Crystal, Symmetry, Method, Mean distance from P to its nearest neighbour [Å], Mean distance from As to its nearest neighbour [Å]
Al2B4As3PSb2, "Cm, #8", HSE, 1.979, 2.164